First-principles data

DFT (r2SCAN) gives the (110) surface of Y2MgGe2 in P4/mbm (ending in 2 Mg over Y) an electron work function of 3.73 eV. DFT (r2SCAN) predicts that the ZrFeP(1 0 1) surface in Pnma (ZrP-terminated, with Zr beneath) has a mean in-plane tensile surface stress of 1.4 N/m. hybrid DFT (HSE06) predicts that a random substitutional alloy of CaAl1.75Lu0.25O4 in Pnma has a calculated energy band gap of 6.37 eV. DFT (r2SCAN) predicts that substitutional Al on the Ga site neighboring substitutional Ge on the Ga site in beta-gallium sesquioxide has an association energy (> 0 is attractive) for Al_Ga (q = 0) + Ge_Ga (q = +1) ⇌ (Al_Ga–Ge_Ga) (q = +1) of 0.02 eV. PBE0 predicts that substitutional Ga on the In site neighboring the F interstitial in bixbyite diindium trioxide (remark: Ga_In–F_i can rearrange into a lower defect; F_i can rearrange into a lower defect) has an association energy (> 0 is attractive) for Ga_In (q = 0) + F_i (q = 0) ⇌ (Ga_In–F_i) (q = 0) of 0.37 eV and an association energy (> 0 is attractive) for Ga_In (q = 0) + F_i (q = -1) ⇌ (Ga_In–F_i) (q = -1) of 0.16 eV. DFT (r2SCAN) predicts that the cadmium–copper anti-site defect pair in Cu2CdO4 in I41/a (charge: 0) has an energy cost of swapping two nearby atoms of 3.11 eV. DFT (r2SCAN) gives the Bi2RuO6(2 0 -1) surface in C2/m (O-terminated, with O, O and RuO beneath) an electron work function of 5.62 eV. hybrid DFT (HSE06) predicts that the beta-platinic oxide(0 1 0) surface in Pnnm (O-terminated, with Pt beneath, from the bulk band edges) has an ionization potential of 8.27 eV. r²SCAN with HSE06 band edges gives the H interstitial in dilithium peroxide in C2/m (remark: further charges may be stable) a ZPL (e⁻ capture at q = 0) of 2.69 eV, a Franck-Condon shift d_FC for capture of an electron by a center of charge 0 of 1.15 eV, an average phonon energy ⟨ħω⟩ for electron trapping at a defect of charge 0 of 95 meV, a lower bound on the Huang–Rhys factor S for electron capture in charge state 0 of 12.0, a classical activation energy for non-radiative electron capture by a centre of charge 0 of 0.52 eV and a PL band maximum ħω_max for radiative capture of a CBM electron in charge state 0 of 1.54 eV. hybrid DFT (HSE06) gives the H interstitial in wurtz-stannite Ag2CdSiS4 a (+/-) defect level above the top of the valence band of 1.63 eV and a (+/-) defect level below the bottom of the conduction band of 0.58 eV. r²SCAN with HSE06 band edges gives a vacant O site in Ba2Nb2O7 in Cmc21 (site at 0 0.3 0.21, multiplicity 4, Wyckoff letter a) (remark: further charges may be stable) an unpaired-spin count for q = +2 of 0.00 and an unpaired-spin count for q = +1 of 1. hybrid DFT (HSE06) predicts that substitutional Zn on the Y site in cubic yttrium sesquioxide (remark: the host may rearrange around Zn_Y(+1)) has a magnetic moment (q = +1) of 2 μB. DFT (r2SCAN) predicts that the (10-10) surface of BaSr2O3 in P-3m1 (ending in half a plane of BaO over SrO) has an occupied surface-state energy referenced to the valence band top of 0.37 eV, an energy separation of unfilled surface states below the conduction-band bottom of 0.34 eV and a mean in-plane tensile surface stress of -0.2 N/m. DFT (r2SCAN) predicts that NbNiGe in Pnma has an atomic volume of 14.1 Å3/atom. DFT (r2SCAN) predicts that the (110) surface of NH4BePO4 in Pna21 (ending in half a plane of O over 2 H) has a vertical relaxation of surface oxygen (negative towards the centre of the slab) of -0.11 Å. DFT (r2SCAN) predicts that a neutral vacant Si site in C54 titanium disilicide (Si-rich regime) has a ΔE_f of 2.48 eV.